According to r2SCAN+rVV10, BuOH adsorbed on diamond(100)-(2×1), with one H on each dimer atom (coverage 0.99 per nm², intact) has a deformation energy of the surface of 0.00 eV, an adsorbate preparation energy of 0.01 eV, a ΔE_int of the deformed adsorbate and slab of -0.41 eV and a dispersion component of the adsorption energy from the nonlocal correlation functional of -0.31 eV. According to PBEsol ΔSCF on r2SCAN+rVV10 geometries, a surface O atom (bonded to 3 Y; 0.3 Å below the surface's top heavy atom) of surface-fluorinated (111)-oriented bixbyite Y2O3 (fluorine areal density 9.3 nm⁻²) (remark: its lab check passed, but had no case like this; one of several forms of this termination) has an O 1s BE (vs. E_vac, one-point calibration to experiment) of 534.02 eV and an O 1s binding energy shift relative to the substrate peak of -0.12 eV. According to r2SCAN with HSE06 band edges, interstitial Cr in ZnInGaO4 in R3m (remark: a lower state may be missing; a further charge may be stable) has a lowest stable net charge of 2 e. According to transition-state theory on optB88-vdW//r2SCAN+rVV10 (no better than guessing on published processes), the initial uptake of MoCl5 after the inhibitor N,N-dimethylaniline (100 Pa; a layer with a one-molecule gap in each cell wherever it stays) on clean Mo(110) vs. a-Si3N4 bearing 4.3 NH2/nm² and 4.3 NH/nm² (precursor at 10 Pa) (remark: r2SCAN+rVV10 missed its lab check on sticking probabilities; first steps on ideal surfaces, not a film's selectivity; one patch of a glass that a learned potential made; the slab has a lower form; this approach missed its lab check on selectivity; uptake on Mo(110) may be too high; uptake on Si3N4 may be too high) has a log10(R_Mo(110)/R_Si3N4) for uptake at 250 °C of 0.0, a log10(R_Mo(110)/R_Si3N4) for uptake at 400 °C of 0.0 and a log10(R_Mo(110)/R_Si3N4) for uptake at 550 °C of 0.4. According to r2SCAN+rVV10 with HSE06 band edges + a hydrogenic model with r2SCAN's band mass, interstitial Cu in tetragonal tin monoxide (remark: an unsure finite-size correction; a lower state may be missing; less sure for a partly filled d or f shell; this method missed its lab check) has a trap level Et − Ev (0/+) of 0.26 eV and a trap depth Ec − Et (0/+) of 0.01 eV. At the r2SCAN level, interstitial Cu in rutile MgF2 in P42/mnm shows a nearest-neighbor Cu-F distance (charge state +3) of 1.82 Å. At the r2SCAN+rVV10 level, an isolated slab of 4 cation layers cleaved from bulk brookite TiO2 parallel to (210) (indexed on a 9.2 × 5.4 × 5.1 Å cell, bare) (remark: not checked against measurements; these methods wrongly put other TiO2 phases below rutile) shows a ΔE vs. bulk rutile (P42/mnm) of 299.4 meV per cation and a bulk transformation energy from rutile (P42/mnm) to the polymorph from which the slab was cut of -15.8 meV per cation. According to HSE06, interstitial Ga in monoclinic gallium oxide (net spin 0 μB at charge +3 and 1 μB at charge +2) (remark: one charge is never the lowest (negative U); such values missed their lab check) has a lattice relaxation energy in charge state +3, starting from the relaxed structure of charge state +2 of 1.58 eV, a HR factor, q = +3, starting at the q = +2 geometry of 41, an effective vibrational quantum ħΩ at charge +3 along the generalized coordinate Q between charge states +3 and +2 of 34 meV and an effective vibrational quantum ħΩ at charge +2 along the generalized coordinate Q between charge states +3 and +2 of 34 meV. According to r2SCAN on r2SCAN+rVV10 geometries, a surface Ti atom (bonded to 5 N, and to N of the adsorbate; 0.1 Å below the adsorbate-free surface's top heavy atom) beside intact adsorbed HNMe2 on pristine TiN (100) facet (coverage 0.86 per nm²) has a Q_Bader of Ti (ground state) of 1.87 e and a final-state partial charge on Ti from Bader analysis, including the charge of the core hole of 1.49 e. At the ωB97M-V/SMD//B3LYP-D4 level, the first TS of Si-N bond scission by HF in aqueous solution (Si(NHSiH3)2(NH2)-NH2 cluster model of silicon nitride) (3 further explicit waters, etchant at 1 mol/L, associative path; at this point: Si-F forms) shows a Wiberg bond order (WBO) of the silicon–nitrogen bond to the leaving group of 0.83, an IAO charge on the central Si atom of 1.75 e, a charge of the departing N atom in the intrinsic atomic orbital basis of -1.01 e and a Wiberg index for the partially formed Si-F bond of 0.12. At the PBEsol + Boltzmann transport with a constant mean free path level, YCu2Ge2 in I4/mmm (r2SCAN structure) (remark: not checked against measurements) shows a [ρ(B) − ρ(0)]/ρ(0) (orbital, B ⊥ J, mean of three axes, Bλ = 100 T nm) of 0.91 %, a [ρ(B) − ρ(0)]/ρ(0) (orbital, B ⊥ J, mean of three axes, Bλ = 1000 T nm) of 26 %, a longitudinal orbital MR (three-axis average, field × mean free path = 100 T nm) of 0.69 % and a longitudinal orbital MR (three-axis average, field × mean free path = 1000 T nm) of 20 %. According to r2SCAN+rVV10//rev-vdW-DF2, conversion of surface-bound cyclo[C(CC)CHCHCHCHCH] to cyclo[C(CC)CCHCHCHCH] by O adatoms, with OH* as co-product, on Mo(111) (remark: not checked against measurements) has a ΔE_rxn (species adsorbed separately) of 0.26 eV. At the RPBE//rev-vdW-DF2 level, atomic Ni adsorbed on Al/Ni-terminated NiAl(110) precovered with 5.3 Al(CH3) per nm² (0.94 nm² cell) (remark: the same calculation in rev-vdW-DF2 missed its lab check on clean surfaces) shows an E_form relative to bulk Ni of -0.50 eV and a ΔΔE_ads vs. clean surface (positive = weaker binding) of -1.36 eV. At the HSE06 ΔSCF on r2SCAN+rVV10 geometries level, an O atom (in CH2O2; bonded to H and C; donating an H bond to O) of reacted HCOOH (turned into C2H5O2 (with CH3 from the slab, on Si)) on amorphous SiO2 with 2.1 OSiMe3 and 2.1 OH per nm² (coverage 0.69 per nm²) (remark: not checked against measurements; one small patch, and a learned potential made the glass; the surface is metastable, as it has a lower form; other products may be lower) shows an O 1s BE shift (ref. O bound to H and C in HCOOH gas) of -3.36 eV. According to r2SCAN+rVV10, the reaction Si-Si + NH3 → Si-NH2 + H-Si of one molecule with one Si-Si bond in hydrogenated amorphous SiC with 42 atomic percent hydrogen (simulated as Si40C44H60) (at one 2.39 Å bond picked for a low transition state, with the attacked Si bonded to 2 C and 2 Si, and the leaving Si to 1 H, 2 C and 1 Si at angles of 98°, 116° and 116° to the bond, with the molecule beside it, before it reacts) (remark: the glass is a bond-switching model) has a Bader atomic charge Q of the attacked silicon centre of 1.69 e, an AIM charge on the departing silicon atom of 1.98 e, a Bader charge on the N atom of the molecule of -1.22 e and an atoms-in-molecules (AIM) net charge of the transferred hydrogen of 0.40 e. At the r2SCAN level, an O atom (bonded to 4 In; 2.72 Å from the defect) at an O vacancy holding one H (charge +1; as H on metal; the missing O was bonded to 3 In; nearest metals In at 2.1 Å, In at 2.3 Å, In at 2.4 Å, In at 2.9 Å and Zn at 3.2 Å) in amorphous InGaZnO_x (In/Ga/Zn molar ratio 10/1/1) (remark: such values missed their lab check; a learned potential made the glass) shows a ¹⁷O NMR quadrupolar coupling parameter C_Q of 4.42 MHz and a quadrupole asymmetry parameter η of 0.36.